Simulation summary

hybrid DFT (HSE06) gives Ba3GeO5 [I4/mcm] a computed band gap Eg of 4.55 eV.
DD-r2SCANH with spin-orbit coupling predicts that AgAlSiTe₄ [I4̄] has a computed band gap Eg of 1.83 eV.
hybrid DFT (HSE06) gives Y₂CuSe [Cmcm] a computed band gap Eg of 0.00 eV.
r2SCAN+rVV10 gives In4GeSe4 [Pa-3] a computed band gap Eg of 1.16 eV.
hybrid DFT (HSE06) predicts that LiSm₂FeO₆ [P2₁/c] (remark: 4f levels left out) has a computed band gap Eg of 2.84 eV.
DFT (r2SCAN) gives La₂Pd₁₅Cd₂ [R3̄m] a computed band gap Eg of 0.00 eV.
DFT (r2SCAN) predicts that SrSm2Al2O7 [I4/mmm] (remark: 4f levels left out) has a computed band gap Eg of 4.08 eV.
hybrid DFT (HSE06) predicts that RbSO2F [P21/m] has a computed band gap Eg of 5.72 eV.
hybrid DFT (HSE06) gives LuAgSe₂ [P2₁2₁2₁] a computed band gap Eg of 2.12 eV.
DD-r2SCANH with spin-orbit coupling gives MgZrN2 [I41/amd] a computed band gap Eg of 1.76 eV.
hybrid DFT (HSE06) gives PbLa₂S₄ [I4̄2d] a computed band gap Eg of 2.79 eV.
hybrid DFT (HSE06) predicts that LiTlSe [P4/nmm] has a computed band gap Eg of 1.20 eV.
hybrid DFT (HSE06) gives Pb₂ZrTiO₆ [I4mm] a computed band gap Eg of 3.41 eV.
hybrid DFT (HSE06) predicts that clinopyroxene CaZnGe₂O₆ [C2/c] has a computed band gap Eg of 4.51 eV.
G0W0 with spin-orbit coupling gives Ag₂CdSiTe₂Se₂ [C2] a computed band gap Eg of 1.31 eV.
hybrid DFT (HSE06) predicts that Cu2MgGeSe4 [I-42m] has a computed band gap Eg of 1.26 eV.
hybrid DFT (HSE06) gives Sc₃AsTe₃ [P2₁/m] (remark: without spin-orbit coupling) a computed band gap Eg of 0.21 eV.
DFT (r2SCAN) gives FeCo₄Al [P3m1] a computed band gap Eg of 0.00 eV.
HSEsol predicts that Zn₃BeTe₄ [P4̄3m] has a computed band gap Eg of 2.71 eV.
hybrid DFT (HSE06) predicts that CuZn₂AlTe₄ [I4̄2m] has a computed band gap Eg of 2.19 eV.
hybrid DFT (HSE06) predicts that Sc₄Al₄O₁₁ [P1] has a computed band gap Eg of 2.63 eV.
hybrid DFT (HSE06) gives Ca7SiN6 [Pbcn] a computed band gap Eg of 2.88 eV.
hybrid DFT (HSE06) predicts that AgZn₂GaSe₂S₂ [Cm] has a computed band gap Eg of 1.46 eV.
hybrid DFT (HSE06) predicts that CaPr₂BeO₅ [Pna2₁] (remark: 4f levels left out) has a computed band gap Eg of 5.51 eV.